Simulation summary

Q: What does HSE06 give for interstitial C near the interface of Al2O3 on 4H-SiC(0001) (0.7 Å into the amorphous Al2O3 from interface 1, the Si face, (0001), of 4H-SiC against Al2O3, bonded to 1 C + 3 Si at charge +2, bonded to 4 Si at charge -2) (remark: one site in one model; a metastable level; includes a wider rearrangement of the stack; the defect moves or rebonds away from this site; not converged with the cell's size; this method missed its lab check)?
A: The Fermi level above the amorphous Al2O3 VBM at which charge states -1 and -2 have equal formation energy is 2.59 eV and the (-1/-2) charge transition level below the CBM of amorphous Al2O3 is 2.85 eV.

Task: estimate the binary-encounter-Bethe (BEB) theory on G0W0 levels//ωB97X-D3(BJ) result for gaseous BMe2(OSiMe3) (name: dimethyl(trimethylsiloxy)borane) (remark: not checked against measurements).
Answer: σ_ion (total, electron impact, 100 eV) 22.0 Å², σ_ion (total, electron impact, 200 eV) 17.3 Å², σ_ion (total, electron impact, 500 eV) 10.0 Å² and σ_ion (total, electron impact, 1000 eV) 6.06 Å²

Q: What does HSE06 give for the complex formed by a substitutional Si impurity at the Al site and the N self-interstitial in wurtzite aluminium nitride in P63mc, hexagonal (charge +1, spin 1/2, about Cs symmetry, nucleus: Al with 4 N at 1.87 to 1.89 Å, 4.21 Å from the atom with the most spin, mean of 2 alike) (remark: the isotropic part lacks core polarization)?
A: The ²⁷Al principal hyperfine constant Aii (smallest in magnitude) is 3.12 MHz, the aluminum-27 A-tensor principal value ranked second by magnitude is 3.27 MHz and the largest-magnitude principal value of the ²⁷Al hyperfine tensor is 4.71 MHz.

Q: What does r²SCAN give for missing O atom near the interface of a SiO2 film on Si(110) (3.4 Å into the amorphous SiO2 from interface 2, at a site bonded to 2 Si) (remark: one site in one model; shallow levels aren't counted)?
A: The equilibrium charge state for any Fermi level position in the Si gap is 0.00 e.

Task: estimate the r2SCAN on r2SCAN+rVV10 geometries result for HfS2 (P-3m1) with V replacing 4.17% of the Hf atoms, i.e. 6.2×10²⁰ V atoms per cm³ (bulk layered crystal, periodic array of neutral dopants, at the undoped r2SCAN+rVV10 lattice, no spin-orbit coupling) (remark: not checked against measurements).
Answer: ΔE_VBM (doped minus undoped, host cores aligned) 0.021 eV, valence-band-edge spectral weight after doping 99 %, V contribution to the valence band maximum 0.4 %, VBM spin splitting (minority − majority) -0.008 eV, energy shift of the bottom of the conduction band on doping, with the cores of the host atoms lined up 0.009 eV and unfolded spectral weight of the conduction band minimum 72 %

Task: estimate the harmonic transition-state theory on rev-vdW-DF2 result for scission of Si3H8* into SiH3SiH2SiH2* and H* on Si-terminated MnP-type RhSi(011) (cell axes ordered b < a < c) (remark: this method missed its lab check on barriers; it probably has a faster way to split).
Answer: log10(kf/s⁻¹) at 200 °C 12.9, log10(kf/s⁻¹) at 300 °C 12.9, log10(kf/s⁻¹) at 400 °C 12.9 and log10 of the reverse rate constant in s⁻¹ at 300 °C, per site at unit coverages 3.1

Q: What does r2SCAN on HSE06 geometries give for N on O's site next to interstitial Cu in monoclinic HfO2 in P21/c (charge +1, spin 1/2, on the O site with 3 Hf at a mean 2.08 Å, about C1 symmetry, nucleus: N with 1 Cu at 1.90 Å and 3 Hf at 2.09 to 2.14 Å, part of the defect, 1.9 Å from the atom with the most spin) (remark: in a test radical the isotropic part was over 25% off the all-electron value)?
A: The isotropic ¹⁴N hfcc is 12.2 MHz and the axial part b of the ¹⁴N hyperfine interaction (A∥ = a_iso + 2b) is 8.10 MHz.

Task: estimate the harmonic transition-state theory on optB88-vdW//rev-vdW-DF2 result for the reaction Si2H6* → 2 SiH3* on Rh(211) precovered with 1.7 hfac per nm² (1.78 nm² cell, hfac: hexafluoroacetylacetonate) (remark: the same calculation in rev-vdW-DF2 missed its lab check on clean surfaces' barriers; the layer has a lower arrangement that the search missed; the layer rearranges into a higher form than its reference, and a lower one may exist; the search may have missed a lower arrangement of the layer; the path may rise further; only an estimate, as no saddle converged).
Answer: log10 of the unblocked reaction probability per gas-surface encounter at 300 °C (no blocking by the layer) -1.9

Task: estimate the transition-state theory on RPBE//r2SCAN+rVV10 result for the etch step (*O)3Si(OH) + HF(g) + HF(g) → (*O)3SiF + HF(g) + H2O(g) (HF replacing OH, with a second HF as the proton's relay) on OH-covered amorphous SiO2 (4.1 nm⁻²) (at a site where one Si atom starts bonded to O at 1.59, O at 1.61, O at 1.64, O at 1.65 Å, 1.45 nm² cell) (remark: r2SCAN+rVV10 missed its lab check on barriers; one patch of a glass that a learned potential made; one site of one small amorphous model; the surface is metastable, as it has a lower form).
Answer: log10 k (k in s⁻¹) at 25 °C, starting from the adsorbed state -13.3, log10 k (k in s⁻¹) at 250 °C, starting from the adsorbed state -2.4 and log10 k (k in s⁻¹) at 600 °C, starting from the adsorbed state 3.3

Q: What does rev-vdW-DF2 on r2SCAN+rVV10 geometries give for the reaction La-O + HCl → La-Cl + H-O of one molecule with one La-O bond in amorphous La2Hf2O7 (at one 2.41 Å bond picked for a low transition state and for a low product, with the attacked La bonded to 6 O, and the leaving O to 1 Hf and 2 La at angles of 86° and 117° to the bond) (remark: the same calculation in r2SCAN+rVV10 missed its lab check on reaction energies; a learned potential made the glass; other bonds change too; the search is unsure in glasses with a metal; the molecule falls apart with no barrier; the attacked bond doesn't fully break; the energy may include a settling of the glass)?
A: The energy of reaction from the separated gas molecule and glass, negative when energetically favored is -2.03 eV.

Q: What does RPBE on r2SCAN geometries give for vanadium on a hafnium site at an I2-type (0001) stacking fault in hafnium metal (Hf) in P63/mmc, hexagonal (remark: not checked against measurements)?
A: The segregation energy at the site closest to the fault plane (negative = bound) is -0.049 eV and the minimum segregation energy among sites near the fault, negative if attractive is -0.076 eV.

Q: What does HSE06 give for P in an interstitial position in orthorhombic molybdic oxide (with the pure elements as reservoirs) (remark: a lower state may be missing; an unsure finite-size correction; not checked against measurements)?
A: The formation energy at the VBM for charge state +5 is -13.71 eV.